We ran r2SCAN+rVV10 on Ag<sub>3</sub>MgSb<sub>4</sub>Sr<sub>2</sub> (P-4m2, no. 115) and found that its color coordinate L* is 70, its CIELAB a* is -4, its b* is -3 and its chroma C* is 5.
When ScTiRhPt (F-43m) is calculated with r2SCAN, the color coordinate L* is 65, the CIELAB a* is 14, the b* is 2 and the chroma C* is 14.
When Li<sub>2</sub>SiZn (P6<sub>3</sub>/mmc, no. 194) is calculated with r2SCAN, the color coordinate L* is 70, the CIELAB a* is -3, the b* is -8 and the chroma C* is 9.
We ran r2SCAN on AlB<sub>2</sub>Rh<sub>5</sub>Y<sub>2</sub> (P4/mbm, no. 127) and found that its color coordinate L* is 75, its CIELAB a* is -2, its b* is 3 and its chroma C* is 4.
We ran r2SCAN on Sc2TaN3 (Pnma) and found that its color coordinate L* is 89, its CIELAB a* is -9, its b* is 59 and its chroma C* is 60.
We ran r2SCAN on Al<sub>2</sub>Ba<sub>3</sub>GeSn (Imm2, no. 44) and found that its color coordinate L* is 71, its CIELAB a* is 0.00, its b* is -3 and its chroma C* is 3.
We ran r2SCAN on Mo<sub>5</sub>TiV<sub>4</sub> (P4/mmm, no. 123) and found that its color coordinate L* is 82, its CIELAB a* is -2, its b* is 3 and its chroma C* is 3.
When ordered NiGa<sub>0.25</sub>Al<sub>0.75</sub> (R3, no. 146) is calculated with r2SCAN, the color coordinate L* is 76, the CIELAB a* is -5, the b* is -4 and the chroma C* is 6.
When AgZnZr<sub>4</sub> (P4/mmm, no. 123) is calculated with r2SCAN, the color coordinate L* is 79, the CIELAB a* is 1, the b* is -4 and the chroma C* is 4.
When LaPd8Pt4 (I4/mmm) is calculated with r2SCAN, the color coordinate L* is 81, the CIELAB a* is 2, the b* is 1 and the chroma C* is 3.
We ran r2SCAN on InZn<sub>5</sub> (C2/m, no. 12) and found that its color coordinate L* is 90, its CIELAB a* is 0.00, its b* is -3 and its chroma C* is 3.
When AlLaSn (I4<sub>1</sub>md, no. 109) is calculated with r2SCAN, the color coordinate L* is 72, the CIELAB a* is 2, the b* is -4 and the chroma C* is 4.
When La2Pd2Zn3 (C2/m) is calculated with r2SCAN, the color coordinate L* is 82, the CIELAB a* is -4, the b* is 7 and the chroma C* is 8.
When Al<sub>3</sub>Pd<sub>2</sub>Zn (P4/mmm, no. 123) is calculated with r2SCAN, the color coordinate L* is 85, the CIELAB a* is -1, the b* is -1 and the chroma C* is 1.
When HfSe<sub>4</sub>Sn (C2/m, no. 12) is calculated with r2SCAN+rVV10, the color coordinate L* is 63, the CIELAB a* is -1, the b* is 7 and the chroma C* is 7.
We ran r2SCAN on AgMg<sub>2</sub>Pd (P4/mmm, no. 123) and found that its color coordinate L* is 86, its CIELAB a* is 13, its b* is 3 and its chroma C* is 13.